Computed values

Task: estimate the r2SCAN+rVV10 result for YCuTe2 (space group P3m1).
Answer: formation energy from the elements -1.05 eV/atom

Q: What does DFT (r2SCAN) give for Co12Sc2B7 (space group P-6)?
A: The formation energy from the elements is -0.27 eV/atom.

Q: What does DFT (r2SCAN) give for Os2U (space group P63/mmc)?
A: The formation energy from the elements is -0.15 eV/atom.

Q: What does DFT (r2SCAN) give for Zn2Ba (space group C2/m)?
A: The formation energy from the elements is -0.21 eV/atom.

Q: What does DFT (r2SCAN) give for Ag4LaCa (space group F-43m)?
A: The formation energy from the elements is -0.21 eV/atom.

Q: What does r2SCAN+U+rVV10 give for FePdCl6 (space group C2/c)?
A: The formation energy from the elements is -0.81 eV/atom.

Q: What does DFT (r2SCAN) give for Ni12InSn3 (space group P4/mmm)?
A: The formation energy from the elements is -0.11 eV/atom.

Task: estimate the DFT (r2SCAN) result for InLa3Si (space group Fmm2).
Answer: formation energy from the elements -0.65 eV/atom